Simulation summary

When *CH2C(CH)N → *CHC(CH)N + *H on the Co/Si-terminated CoSi2(110) facet is calculated with optB88-vdW//rev-vdW-DF2 (remark: the same calculation in rev-vdW-DF2 missed its lab check), the activation energy from the adsorbed reactant is 0.66 eV. We ran optB88-vdW//rev-vdW-DF2 on NH3(ad) → NH2(ad) + H(ad) on Cp/Ir(111) (Cp precoverage 1.9 × 10¹⁴ cm⁻²) (simulation cell of 1.61 nm² in the surface plane) (remark: the same calculation in rev-vdW-DF2 missed its lab check on clean surfaces' barriers; the layer has a lower arrangement that the search missed) and found that its activation energy from the adsorbed reactant is 1.16 eV. When the reaction Mo((CH3)3CN)2(N(CH3)2)2* → Mo((CH3)3CN)(N(CH3)2)2* + (CH3)3CN* on Mo(110) precovered with 9.1 CO per nm² (1.75 nm² cell) is calculated with optB88-vdW//rev-vdW-DF2 (remark: the same calculation in rev-vdW-DF2 missed its lab check on clean surfaces' barriers; the barrier may be far too high, as the path may not begin at the reactant's lowest pose; the layer rearranges into a higher form than its reference, and a lower one may exist; only an estimate, as no saddle converged), the activation energy from the adsorbed reactant is 3.44 eV and the energy of the activated complex relative to the reactant in the gas phase is 2.01 eV. We ran optB88-vdW//rev-vdW-DF2 on the reaction HI* → H* + I* on Ru(0001) precovered with 2.5 acac per nm² (1.59 nm² cell, acac: acetylacetonate) (remark: the same calculation in rev-vdW-DF2 missed its lab check on clean surfaces' barriers; an adsorbed state may be short-lived; only a state on top of the layer, and a chemisorbed one may have been missed; the layer rearranges into a higher form than its reference, and a lower one may exist; a lower path, on which other bonds change too, may exist; the saddle is mainly another motion than the bond's breaking) and found that its activation energy from the adsorbed reactant is 0.52 eV. When the dissociation of MoI4* into MoI3* and I* on the Si-terminated (112) surface of tetragonal MoSi2 precovered with 16.9 Si/nm² (simulation cell of 1.24 nm² in the surface plane) is calculated with r2SCAN+rVV10//rev-vdW-DF2 (remark: the same calculation in rev-vdW-DF2 missed its lab check on clean surfaces' barriers; the surface itself rearranges; the layer rearranges into a lower form than its reference; the layer has a lower arrangement that the search missed; counts from the reactant's rearranged layer), the activation energy from the adsorbed reactant is 0.26 eV. When the reaction Ni(CH2CHCH2)(Cp)* → Ni(cyclo[CCHCHCHCH])(CH2CHCH2)* + H* on Al/Ni-terminated NiAl(110) precovered with 12.8 Al per nm² (simulation cell of 0.94 nm² in the surface plane) is calculated with RPBE//rev-vdW-DF2 (remark: the surface itself rearranges; a lower path, on which other bonds change too, may exist), the activation energy from the adsorbed reactant is 2.18 eV and the energy of the activated complex relative to the reactant in the gas phase is 1.57 eV. When splitting of CH3OH* into CH3* + OH* on the mixed hafnium/nitrogen-terminated HfN(100) surface is calculated with r2SCAN+rVV10//rev-vdW-DF2 (remark: the same calculation in rev-vdW-DF2 missed its lab check), the activation energy from the adsorbed reactant is 0.81 eV and the energy of the activated complex relative to the reactant in the gas phase is -0.22 eV. When the dissociation of SiH3CH3* into CH3* and SiH3* on the Si-terminated Mo3Si(110) slab precovered by CO at 3.0 per nm² (simulation cell of 1.35 nm² in the surface plane) is calculated with r2SCAN+rVV10//rev-vdW-DF2 (remark: the same calculation in rev-vdW-DF2 missed its lab check on clean surfaces' barriers), the activation energy from the adsorbed reactant is 0.87 eV, the reverse barrier referenced to the products adsorbed separately is 0.82 eV, the energy of the activated complex relative to the reactant in the gas phase is -0.64 eV and the TS energy shift, covered minus clean surface, gas-referenced is 0.02 eV. We ran RPBE//rev-vdW-DF2 on the reaction Al(N(CH3)2)(Cp)* → Al(N(CH3)2)* + (Cp)* on Al/Cu-terminated θ-CuAl2(101) and found that its activation energy from the adsorbed reactant is 0.56 eV. We ran optB88-vdW//rev-vdW-DF2 on the reaction Ru(dmbd)(CO)3* → Ru(CH3C(CH)C(CH2)CH3)(CO)3* + H* on Al/Ru-terminated RuAl(110) (dmbd: 2,3-dimethylbutadiene) (remark: the same calculation in rev-vdW-DF2 missed its lab check) and found that its activation energy from the adsorbed reactant is 0.31 eV and its energy of the activated complex relative to the reactant in the gas phase is -2.52 eV. When the reaction RhCp(CO)2* → Rh(CO)2* + (Cp)* on Rh(100) is calculated with optB88-vdW//rev-vdW-DF2 (remark: the same calculation in rev-vdW-DF2 missed its lab check; an adsorbate's ring lies on the surface, and has nearly left its metal), the activation energy from the adsorbed reactant is 0.16 eV. We ran rev-vdW-DF2 on the reaction SiH3CH3* → CH3* + SiH3* on Si-terminated MnP-type RhSi(011) (axes b < a < c) precovered with 4.4 PF3 per nm² (simulation cell of 1.58 nm² in the surface plane) (remark: this method missed its lab check on clean surfaces' barriers; only an estimate, as no saddle converged) and found that its activation energy from the adsorbed reactant is 2.31 eV, its reverse barrier referenced to the products adsorbed separately is 2.60 eV and its energy of the activated complex relative to the reactant in the gas phase is 2.01 eV. When the reaction Rh(Cp)* → Rh(cyclo[CCHCHCHCH])* + H* on Al/Rh-terminated RhAl(110) precovered with 3.0 Cl per nm² (simulation cell of 1.01 nm² in the surface plane) is calculated with rev-vdW-DF2 (remark: this method missed its lab check on clean surfaces' barriers), the activation energy from the adsorbed reactant is 1.37 eV and the reverse barrier referenced to the products adsorbed separately is 1.02 eV. We ran r2SCAN+rVV10//rev-vdW-DF2 on the reaction SiHCH3* → SiCH3* + H* on Si/Ti-terminated C54-TiSi2(131) (axes a < b < c) (remark: the same calculation in rev-vdW-DF2 missed its lab check) and found that its activation energy from the adsorbed reactant is 0.37 eV. We ran rev-vdW-DF2 on the reaction CuCl* → Cu* + Cl* on Al/Cu-terminated η2-CuAl(001) (axes b < c < a) (remark: this method missed its lab check) and found that its activation energy from the adsorbed reactant is 0.43 eV and its energy of the activated complex relative to the reactant in the gas phase is -3.09 eV. When breakdown of CCHCHCHCO already adsorbed on platinum (111) into CHCHCHC* and CO* is calculated with RPBE//rev-vdW-DF2, the activation energy from the adsorbed reactant is 0.33 eV. We ran rev-vdW-DF2 on the dissociation of adsorbed H2 into 2 adsorbed H on Al-terminated Al3Ta(110) precovered with I at 2.9 atoms/nm² (simulation cell of 1.4 nm² in the surface plane) (remark: this method missed its lab check on clean surfaces' barriers; the saddle is mainly another motion than the bond's breaking) and found that its activation energy from the adsorbed reactant is 0.71 eV, its reverse barrier referenced to the products adsorbed separately is 1.25 eV and its energy of the activated complex relative to the reactant in the gas phase is 0.65 eV. We ran RPBE//rev-vdW-DF2 on the reaction NiCp(NO)* → Ni(cyclo[CCHCHCHCH])(NO)* + H* on Ni/Si-terminated NiSi(010) (axes b < a < c) and found that its activation energy from the adsorbed reactant is 1.60 eV and its energy of the activated complex relative to the reactant in the gas phase is 0.28 eV. When the surface reaction AlH(N(CH3)2)(ads) → AlH(ads) + N(CH3)2(ads) on Ni2Al3(10-11) with Al termination is calculated with optB88-vdW//rev-vdW-DF2 (remark: the same calculation in rev-vdW-DF2 missed its lab check), the activation energy from the adsorbed reactant is 0.66 eV. We ran rev-vdW-DF2 on the reaction Ta(Cp)* → Ta(cyclo[CCHCHCHCH])* + H* on Si-terminated TaSi2(10-12) precovered with 11.8 Si per nm² (simulation cell of 1.53 nm² in the surface plane) (remark: this method missed its lab check on clean surfaces' barriers) and found that its activation energy from the adsorbed reactant is 2.13 eV, its reverse barrier referenced to the products adsorbed separately is 1.85 eV and its TS energy shift, covered minus clean surface, gas-referenced is -0.05 eV. We ran RPBE//rev-vdW-DF2 on the TiCl4* → TiCl3* + Cl* step on Al-terminated Al3Ti(110) at a CH3CH(CH2)CH3 precoverage of 3.6 nm⁻² (simulation cell of 1.4 nm² in the surface plane) (remark: the layer rearranges into a higher form than its reference, and a lower one may exist; getting through the layer probably has a higher barrier; the reactant is unbound in this method, so this means little) and found that its activation energy from the adsorbed reactant is 2.44 eV. When the reaction SiBrI* → SiI* + Br* on Si-terminated Mo5Si3(110) is calculated with rev-vdW-DF2 (remark: this method missed its lab check), the activation energy from the adsorbed reactant is 0.58 eV. We ran optB88-vdW//rev-vdW-DF2 on cleavage of AlBr3* into AlBr2* + Br* on a D0₂₃ ZrAl3(110) slab terminated by Al (remark: the same calculation in rev-vdW-DF2 missed its lab check) and found that its activation energy from the adsorbed reactant is 0.02 eV and its energy of the activated complex relative to the reactant in the gas phase is -2.31 eV. We ran optB88-vdW//rev-vdW-DF2 on the reaction Al(CH3)2Cl* → Al(CH3)Cl* + CH3* on Al/Sc-terminated Al3Sc(111) precovered with 2.5 acac per nm² (2.03 nm² cell, acac: acetylacetonate) (remark: the same calculation in rev-vdW-DF2 missed its lab check on clean surfaces' barriers; the barrier may be too high, as the path starts above the reactants' lowest state) and found that its activation energy from the adsorbed reactant is 1.20 eV and its energy of the activated complex relative to the reactant in the gas phase is -0.28 eV.